First-principles data

With Boltzmann equation in r²SCAN+rVV10, with Ge's mass set to 28.1, we obtain for orthorhombic MgGeN2 (Pna21) (temperature: 300, mass of: Ge, mass: 28.1) a share of the lattice thermal conductivity that is tunnelling between modes at 300 K by the Boltzmann equation in r2SCAN, with one element's mass changed of 0.0 %, a share of the heat-carrying phonons' scattering that is by four-phonon collisions at 300 K by the Boltzmann equation in r2SCAN, with one element's mass changed of 2 % and a free path beyond which half of the heat is carried at 300 K by the Boltzmann equation in r2SCAN, with one element's mass changed of 226.2 nm.
With Boltzmann equation in r²SCAN, with Pb's mass set to 40, we obtain for PbAs2O6 (P-31m) (temperature: 300, mass of: Pb, mass: 40.0) a share of the lattice thermal conductivity that is tunnelling between modes at 300 K by the Boltzmann equation in r2SCAN, with one element's mass changed of 3 %, a share of the heat-carrying phonons' scattering that is by four-phonon collisions at 300 K by the Boltzmann equation in r2SCAN, with one element's mass changed of 9 % and a free path beyond which half of the heat is carried at 300 K by the Boltzmann equation in r2SCAN, with one element's mass changed of 32.2 nm.
Calculations on Y₂CdS₄ thiospinel (temperature: 300, mass of: Cd, mass: 24.3) with Boltzmann equation in r²SCAN, with Cd's mass set to 24.3 yield a share of the lattice thermal conductivity that is tunnelling between modes at 300 K by the Boltzmann equation in r2SCAN, with one element's mass changed of 5 %, a share of the heat-carrying phonons' scattering that is by four-phonon collisions at 300 K by the Boltzmann equation in r2SCAN, with one element's mass changed of 9 %, a free path beyond which half of the heat is carried at 300 K by the Boltzmann equation in r2SCAN, with one element's mass changed of 111.1 nm, a lattice thermal conductivity along a at 300 K by the Boltzmann equation in r2SCAN, with one element's mass changed of 7.09 W/(m K), a lattice thermal conductivity along b at 300 K by the Boltzmann equation in r2SCAN, with one element's mass changed of 7.09 W/(m K) and a lattice thermal conductivity along c at 300 K by the Boltzmann equation in r2SCAN, with one element's mass changed of 7.09 W/(m K).
Calculations on Tl₃TmU₃O₁₂ (R3̄m) (temperature: 300, mass of: Tl, mass: 85.5) with Boltzmann equation in r²SCAN, with Tl's mass set to 85.5 yield a share of the lattice thermal conductivity that is tunnelling between modes at 300 K by the Boltzmann equation in r2SCAN, with one element's mass changed of 17 %, a share of the heat-carrying phonons' scattering that is by four-phonon collisions at 300 K by the Boltzmann equation in r2SCAN, with one element's mass changed of 13 % and a free path beyond which half of the heat is carried at 300 K by the Boltzmann equation in r2SCAN, with one element's mass changed of 9.8 nm.